Simulation summary

Ta₅Se₈ (C2/m, #12) was studied in r2SCAN meta-GGA, where its states at the Fermi level equals 0.22 per eV per atom.
Ca3AlP3 (P21/c) was studied in r2SCAN meta-GGA, where its formation energy equals -1.3 eV/atom.
SrCaZnP₂ (Cmc2₁, #36) was studied in r2SCAN meta-GGA, where its shear modulus equals 29.8 GPa, its Young's modulus equals 73.4 GPa, its Poisson ratio equals 0.23, its density equals 3.46 g/cm³, its hydrostatic bulk modulus equals 43.4 GPa and its universal anisotropy index equals 0.92.
LaFeIn₅ (P4/mmm, #123) was studied in r2SCAN meta-GGA, where its largest spin moment within a sphere equals 2.71 μB.